According to r2SCAN, the boron-boron pair (BC–BC) in 4H-SiC (minimum-energy configuration at every charge state) (remark: not checked against measurements) has a trace of the relaxation volume tensor for q = -1, EF at the VBM of 9.8 Å3, a relaxation volume at charge -1, Fermi level at the bottom of the conduction band of 9.4 Å3, a rate of change of the formation energy with equibiaxial tensile strain in (001), charge -1, Fermi level at the top of the valence band of -171 meV/%, a strain derivative of the defect formation energy for uniaxial stress along [100] (tensile strain positive), charge state -1, EF at the VBM, minimum over defect orientations of -106 meV/% and a strain coefficient of the formation energy (tension positive) for uniaxial loading along [100] with free lateral relaxation, most positive over orientations, charge -1, Fermi level at EV of 7 meV/%.
According to r2SCAN+rVV10, the reaction O-AlCl2* + OH → O-AlCl(OH)* + Cl (ligand's substitution by a radical; following O-H* + AlCl3 → O-AlCl2* + HCl; the grafted Al is bonded to one O and one OH of the surface) on hydroxylated α-cristobalite SiO2(101) (single silanols, 4.9 OH/nm²) (simulation box cross-sectional area: 1.63 nm2) (remark: not checked against measurements) has an energy of the activated complex with the isolated reactants taken as zero of -0.89 eV and an E(TS) − E(adsorbed products) of 0.16 eV.
According to r2SCAN-D4/SMD//B3LYP-D4, the cleavage of the Si–N bond of the silicon nitride cluster model Si(NH2)2(OH)-N(SiH3)2 by HF in aqueous solution (plus 3 explicit H2O, etchant conc. 1 M, proceeding associatively) (remark: this method missed its lab check; in ωB97M-V/SMD it lies below a neighboring minimum, so is no barrier from that side) has a G(TS4) − G(separated reactants) for H transfer at 25 °C of -5.9 kJ/mol.
According to optB88-vdW//rev-vdW-DF2, NH on Ru(10-11) (slab area 0.93 × 10⁻¹⁴ cm² per cell) has an average formation energy per adsorbate at a coverage of 13.0 nm⁻², relative to gas-phase NH3 and H2 of -0.15 eV and an average formation energy per adsorbate at a coverage of 15.1 nm⁻², relative to gas-phase NH3 and H2 of 0.15 eV.
At the transition-state theory on r2SCAN+rVV10 level, the reaction [C2H3O2]* + Hf(OtBu)4 → OtBu* + [C2H3O2]Hf(OtBu)3* (Hf(OtBu)4 = tetrakis(tert-butoxo)hafnium) at a full inhibitor layer of acetic acid (bound by AcOH → C2H3O2* + ½ H2; 7.4 per nm²), less one molecule per cell, on clean W(110) (cell footprint 1.48 nm², gas pressure set to 10 Pa) (remark: not checked against measurements; from a constrained structure, not a true saddle; with estimated vibrations) shows a base-10 logarithm of the Arrhenius A factor for reaction from the adsorbed precursor state in s⁻¹ at 250 °C of 9.7 and a log10 of the first-order rate constant for reaction of the adsorbed species, in s⁻¹, at 250 °C of -51.8.
At the DD-r2SCAN level, the gallium-nitrogen pair (GaZn–NO) in Ga1 In1 O4 Zn1 in P2/m (ordered-cation model, ground-state structure for each q) (remark: not checked against measurements) shows a trace of the relaxation volume tensor for q = +1, EF at the VBM of 2.8 Å3 and a relaxation volume at charge +1, Fermi level at the bottom of the conduction band of 6.4 Å3.
At the HSE06//r2SCAN+rVV10 level, MgO(100), starting from the clean surface, with 0.7 O per nm² each exchanged for 2 F (periodic surface cell, 1.41 nm² in area) shows an Ev of the slab's upper half relative to E_vac of -6.53 eV and a LUMO level of the upper half of the slab relative to vacuum of -1.16 eV.
According to CCSD(T)//ωB97X-D3(BJ), the gas-phase dissociative electron attachment e⁻ + CuCl(CNMe) → Cu(CNMe)⁻ (as loosely held pieces) + Cl (CNMe: methyl isocyanide) (remark: not checked against measurements) has a 0 K thermochemical limit for the reaction of 4.44 eV.
At the ωB97M-V/SMD//B3LYP-D4 level, the HF-aided breaking of the Si-Cl bond of SiCl2(OH)-Cl by H2O under aqueous conditions (plus 3 explicit H2O, etchant conc. 1 M, proceeding associatively) (remark: this method missed its lab check) shows an in vacuo electronic energy contribution to the free energy of activation at 25 °C of 39.0 kJ/mol, a continuum solvation component of the Gibbs free energy barrier at 25 °C of 18.5 kJ/mol, a ZPE correction to the activation free energy at 25 °C of -5.2 kJ/mol, a finite-temperature enthalpy correction to the Gibbs free energy barrier (without ZPVE) at 25 °C of -3.1 kJ/mol and an entropic barrier −TΔS‡ at 25 °C of 6.3 kJ/mol.
According to HSE06 on r2SCAN geometries, an O vacancy (charge +1; the missing O was bonded to 2 Ga and 2 Zn; nearest metals Ga at 1.8 Å, Zn at 2.2 Å, Zn at 2.4 Å, Ga at 3.0 Å and Zn at 3.1 Å) in amorphous In-Ga-Zn-O (In:Ga:Zn = 1:3:6) (remark: not checked against measurements; a learned potential made the glass; it may ionize in a larger cell; this form is never the stable one in HSE06) has an overall ESR hyperfine broadening from In, Ga and H nuclei (standard deviation σ) of 74.6 mT, a standard deviation of the full EPR spectrum due to In, Ga and H hyperfine splittings excluding the largest-contributing nucleus of 16.2 mT and a spin PR (fraction of the ~150-atom supercell) of 0.037.
At the r2SCAN+rVV10//rev-vdW-DF2 level, the reaction SiCl3CH3* → SiCl2CH3* + Cl* on Mo(110) (remark: not checked against measurements) shows a ΔEr (each adsorbed species calculated separately) of -2.70 eV.
At the LAK ΔSCF on r2SCAN geometries level, the O atom (of those within 4 Å) whose 1s level changes most at an O vacancy holding one H (charge -1; with two electrons trapped on metals) in amorphous In-Ga-Zn oxide (In:Ga:Zn = 2:1:1) (remark: not checked against measurements; a learned potential made the glass; without the cell's charged background, about 0.2 eV higher per unit of positive charge; most sites may ionize in a larger cell; some sites aren't minima in HSE06; some sites include a lasting rearrangement of the glass; most sites are probably less stable than at charge +1) shows a ΔEB(O 1s) relative to the O average in the defect-free film (mean of 17 sites) of -0.14 eV, a lowest of 17 site-resolved oxygen 1s binding-energy shifts, with the oxygen mean in the defect-free film taken as zero of -1.01 eV, a ΔBE(O 1s) relative to the O mean in the defect-free film (max of 17 sites) of 0.58 eV, a site-averaged oxygen 1s core-electron binding energy shift (ΔCEBE) for the 4 sites bonded to 2 indium and 1 gallium atoms, relative to the oxygen mean in the defect-free film of 0.12 eV and an O 1s core-level shift (CLS) averaged over the 3 sites with 3 In as bonded neighbours and referenced to the mean O binding energy in the defect-free film of -0.79 eV.
At the rev-vdW-DF2 level, W(CO)6 adsorbed on Si-terminated tetragonal WSi2(112) shows an adsorption-induced change in zero-point energy of 0 eV, a net Bader charge of the adsorbate of -2.12 e, an adsorption-induced work function change at a coverage of one adsorbate per 1.66 nm² of 0.24 eV and a highest harmonic vibrational frequency of the adsorbate of 2053 1/cm.
According to ωB97M-V//r2SCAN+rVV10, the etch reaction 1/2 In2O3(s) + 3 CH3COOH(g) → In(CH3COO)3(g) + 1.5 H2O(g) of crystalline In2O3 in Ia-3 (remark: only r2SCAN+rVV10 has a lab check's verdict) has an overall reaction energy per removed atom of 0.27 eV.
According to ωB97X-D3(BJ), gaseous MoCl3(OMe)⁺ (doublet, cation of: trichloro(methoxo)molybdenum) has a widest Cl–Mo–O angle of 118 degrees.
At the LC-ωPBE-D3(BJ)/SMD//B3LYP-D4 level, the cleavage of the Y–O bond by HCl in water for the YF2(H2O)-OY(OH)2(H2O) cluster model of Y2O3 (3 more waters included explicitly, 1 mol dm⁻³ etchant with its components already associated, metal first takes up the new ligand) (remark: this method missed its lab check; the change with temperature is unreliable; rough, as its top isn't a saddle; the metal has fewer neighbors than in many solids, so may react far more easily than its film; the metal may hold too few waters; ωB97M-V's barriers on metals are below measured ones; forms with a further bridge, which can be much lower, were left out) shows a log10 of the pseudo-first-order Eyring rate constant per bond in s⁻¹ at 80 °C and 1 mol/L preassociated etchant of 6.4.